Simulation summary

Formula; System; Functional; In-N Wiberg bond order (bond to the leaving group); Intrinsic atomic orbital charge on the central In [e]; Intrinsic atomic orbital charge on the leaving N [e]
OH⁻ cleavage TS of the In-N bond of the InN cluster model InCl₂(H₂O)-NHIn(OH)₂(H₂O) in aqueous solution; "3 further explicit waters, etchant at 1 mol/L, hydrolysis; at this point: In-N breaks"; ωB97M-V/SMD//B3LYP-D4; 0.09; 1.29; -1.03